Computed values

SnGe3Se2Te2 (space group Pm), -0.5% biaxial strain in the (001) plane
functional: rev-vdW-DF2
calculated bandgap energy: 0.22 eV

S4WZr, atomically thin sheet, uniaxially strained in-plane by -0.5%, normal to a shortest lattice vector
functional: GGA-PBEsol
density of states within about 0.2 eV of the Fermi energy: 0.590 states/eV per atom

ordered Sn0.7Si0.3 (space group Imm2), under biaxial strain of -1% in the (001) plane
functional: GGA-PBEsol
density of states within about 0.2 eV of the Fermi energy: 0.501 states/eV per atom
strain energy: 0.670 meV per atom
mean in-plane stress (negative in compression): -0.605 GPa

AlGaInO6Sc (space group R3), -0.75% uniaxial deformation along [0001]
functional: AM05
calculated min. direct gap: 3.107 eV